Calculated properties

r2SCAN+rVV10 run on Na3Sc2TiTe6 (space group C2/m) finished: occupied Te 5p band centre relative to the VBM = -2.55 eV
r2SCAN+rVV10 run on Tl2YNpSe4 (thallium yttrium neptunium selenide) (space group P2/m, #10) finished: occupied Np 5f band centre relative to the VBM = -0.76 eV, selenium 4p occupation number per atom = 4.6, occupied Se 4p band centre relative to the VBM = -3.02 eV
r2SCAN+rVV10 run on CsBeUS4 (cesium beryllium uranium sulfide) (space group P21/m, #11) finished: occupied S 3p band centre relative to the VBM = -2.37 eV
r2SCAN+rVV10 run on CdMnAl4Se8 (cadmium manganese aluminum selenide) (space group P-4, #81) finished: occupied Se 4p band centre relative to the VBM = -2.21 eV
r2SCAN+rVV10 run on KYHgSe3 (potassium yttrium mercury selenide) (space group Cmcm, #63) finished: occupied Se 4p band centre relative to the VBM = -1.83 eV
r2SCAN+rVV10 run on Cs2PbZnCl6 (cesium lead zinc chloride) (space group Fm-3m, #225) finished: occupied Zn 3d band centre relative to the VBM = -5.73 eV, chlorine 3p occupation number per atom = 5.6, occupied Cl 3p band centre relative to the VBM = -2.04 eV
r2SCAN+rVV10 run on RbLiGaI3 (rubidium lithium gallium iodide) (space group P21/m, #11) finished: occupied I 5p band centre relative to the VBM = -2.00 eV
r2SCAN+rVV10 run on Ba2BiInSe5 (space group Cmc21) finished: occupied In 5s band centre relative to the VBM = -5.84 eV, indium 5p occupation number per atom = 1.6, selenium 4p occupation number per atom = 4.9, occupied Se 4p band centre relative to the VBM = -1.69 eV